Mn₂CoMoO₆ [R3, #146] by hybrid DFT (HSE06) (remark: doubtful) -> total magnetic moment per atom 0.50 Bohr magnetons per atom
Ni2Al [Fd-3m], on the lattice of Ni2In by DFT-PBEsol -> total magnetic moment per atom 0.00 Bohr magnetons per atom
MnCo₂Pd [P4mm, #99], at 3 GPa by AM05 -> total magnetic moment per atom 1.81 Bohr magnetons per atom
Er₃InO [Pm3̄m, #221] by DFT (r2SCAN) -> total magnetic moment per atom 1.58 Bohr magnetons per atom
Cd2Fe3Si [R-3m] by mBEEF -> total magnetic moment per atom 1.22 Bohr magnetons per atom
BaTiMnSb₂O [Pmmm, #47] by DFT-PBEsol -> total magnetic moment per atom 0.53 Bohr magnetons per atom
ZrMoTiTe₆ [R3, #146] by DFT (r2SCAN) -> total magnetic moment per atom 0.23 Bohr magnetons per atom
Sc5FePo6 [P-31m] by hybrid DFT (HSE06) (remark: not the ground state) -> total magnetic moment per atom 0.24 Bohr magnetons per atom
Sr₄CoAu [P4/mmm, #123] by hybrid DFT (HSE06) -> total magnetic moment per atom 0.30 Bohr magnetons per atom
Y₂RuFeZn [Imm2, #44] by HSEsol -> total magnetic moment per atom 0.51 Bohr magnetons per atom
FeNi2Cu [P4/mmm], on the lattice of FePd2Cu by TM -> total magnetic moment per atom 1.02 Bohr magnetons per atom
FeCo₂PtN [P4/mmm, #123] by DFT-PBEsol -> total magnetic moment per atom 1.19 Bohr magnetons per atom
FeGa [Pm3̄m, #221], on the lattice of FeAl by DFT (r2SCAN) -> total magnetic moment per atom 0.99 Bohr magnetons per atom
VFe [Pm3̄m, #221] by AM05 -> total magnetic moment per atom 0.36 Bohr magnetons per atom [observed: saturation moment per atom = 0.49 μB (CuZn type, 0 K, ordered state)]
Co3PdC [Pm-3m] by rSCAN -> total magnetic moment per atom 1.11 Bohr magnetons per atom
MoVS₂Se₂ [P3m1, #156] by HSE12s -> total magnetic moment per atom 0.17 Bohr magnetons per atom